transition-state theory on r²SCAN+rVV10 gives the reaction AsH* → As* + H* (decomposition of an adsorbed fragment; the group's H moves to a surface Si atom that is three or more bonds from its site) bridging neighbouring atoms of two dimers in one row (Si and Si) on clean Si(001)-(2×1) apart from the reaction site (lateral cell area of 2.36 nm²) (remark: this method missed its lab check on barriers; the path was followed in a higher electronic state; the reference surface relaxed to a lower form) a base-10 logarithm of the barrier-crossing rate constant in s⁻¹ at 400 °C of 2.6, a base-10 logarithm of the barrier-crossing rate constant in s⁻¹ at 600 °C of 5.1, a base-10 logarithm of the barrier-crossing rate constant in s⁻¹ at 800 °C of 6.7 and a base-10 logarithm of the barrier-crossing rate constant in s⁻¹ at 1000 °C of 7.7.
transition-state theory on rev-vdW-DF2//r²SCAN+rVV10 gives the reaction O-H* + ZnEt2 → O-ZnEt* + C2H6 (first ligand exchange) on amorphous InGaZnO4 with 6.9 OH per nm² (1.16 nm² cell) (remark: r2SCAN+rVV10 missed its lab check on barriers; one patch of a glass that a learned potential made) a log10 k (s⁻¹) for barrier crossing from the adsorbed state, 100 °C of 7.0, a log10 k (s⁻¹) for barrier crossing from the adsorbed state, 200 °C of 8.3, a log10 k (s⁻¹) for barrier crossing from the adsorbed state, 300 °C of 9.0 and a log10 k (s⁻¹) for barrier crossing from the adsorbed state, 400 °C of 9.6.
transition-state theory on HSE06-D3(BJ)//r²SCAN+rVV10 gives the reaction O-H* + SiH4 → O-SiH3* + H2 (first ligand exchange) on α-cristobalite SiO2(101) with 4.9 single silanols per nm² (1.63 nm² cell) (remark: r2SCAN+rVV10 missed its lab check on barriers) a log10 k (s⁻¹) for barrier crossing from the adsorbed state, 300 °C of -2.5 and a log10 k (s⁻¹) for barrier crossing from the adsorbed state, 400 °C of -0.5.
transition-state theory on RPBE//r²SCAN+rVV10 predicts that the ligand transfer F* + AlCl(CH3)2 → Cl* + AlF(CH3)2, which hands Cl to a top Zn atom (originally bonded to 5 F) on ZnF₂ (110) (A = 1.65 nm² per surface cell) (remark: r2SCAN+rVV10 missed its lab check on barriers; a higher saddle may lie on the way; a lower path may exist; the products lie above the transition state) has a log10 k (k in s⁻¹) at 150 °C, starting from the adsorbed state of 7.4, a log10 k (k in s⁻¹) at 250 °C, starting from the adsorbed state of 8.3 and a log10 k (k in s⁻¹) at 350 °C, starting from the adsorbed state of 9.0.
transition-state theory on RPBE//r²SCAN+rVV10 gives the reaction Ga (adatom) + Si (top layer) → Ga (top layer) + Si (adatom) (an adatom's exchange into the top layer) on clean Si(001)-(2×1) surface (lateral cell area of 2.36 nm²) (remark: not checked against measurements; a bare dimer is flat rather than buckled in some state) a base-10 logarithm of the barrier-crossing rate constant in s⁻¹ at 400 °C of 1.4, a base-10 logarithm of the barrier-crossing rate constant in s⁻¹ at 600 °C of 4.0, a base-10 logarithm of the barrier-crossing rate constant in s⁻¹ at 800 °C of 5.7 and a base-10 logarithm of the barrier-crossing rate constant in s⁻¹ at 1000 °C of 6.8.
transition-state theory on rev-vdW-DF2//r²SCAN+rVV10 gives the reaction O-Hf(NEtMe)3* → O-Hf(NEtMe)(NMeCHMe)* + HNEtMe (hydrogen transfer between ligands; following O-H* + Hf(NEtMe)4 → O-Hf(NEtMe)3* + HNEtMe; the grafted Hf is bonded to two O of the surface) on hydroxylated m-HfO₂(1̄11), OH_t = 2.3 nm⁻² and OH_br = 2.3 nm⁻² (t = terminal, br = bridging) (lateral cell area of 1.31 nm²) (remark: not checked against measurements; the products lie above the transition state) a log10 k (s⁻¹) for barrier crossing from the initial state of the path, 100 °C of -5.5, a log10 k (s⁻¹) for barrier crossing from the initial state of the path, 200 °C of -1.6, a log10 k (s⁻¹) for barrier crossing from the initial state of the path, 300 °C of 1.0 and a log10 k (s⁻¹) for barrier crossing from the initial state of the path, 400 °C of 2.8.
transition-state theory on ωB97M-V//r²SCAN+rVV10 gives the reaction H* + H* → H2(g) (recombinative desorption) at an atom of a step's edge and a top atom bonded to it (C-H and Si-H) on H-terminated 4H-SiC(0001) with bilayer steps (lateral cell area of 2.62 nm²) (remark: r2SCAN+rVV10 missed its lab check on barriers) a base-10 logarithm of the barrier-crossing rate constant in s⁻¹ at 1100 °C of 0.5, a base-10 logarithm of the barrier-crossing rate constant in s⁻¹ at 1350 °C of 2.6 and a base-10 logarithm of the barrier-crossing rate constant in s⁻¹ at 1600 °C of 4.1.
transition-state theory on rev-vdW-DF2//r²SCAN+rVV10 gives the reaction Br* + H* → HBr(g) (recombinative desorption) at two neighbouring rebonded atoms at a step's foot (Si-Br and Ge-H) on otherwise Cl-passivated Si(001)-2×1 surface with rebonded SB steps (lateral cell area of 4.73 nm²) (remark: r2SCAN+rVV10 missed its lab check on barriers; the products lie above the transition state; the saddle may be that of another motion) a base-10 logarithm of the barrier-crossing rate constant in s⁻¹ at 400 °C of -1.1, a base-10 logarithm of the barrier-crossing rate constant in s⁻¹ at 600 °C of 2.4, a base-10 logarithm of the barrier-crossing rate constant in s⁻¹ at 800 °C of 4.6 and a base-10 logarithm of the barrier-crossing rate constant in s⁻¹ at 1000 °C of 6.1.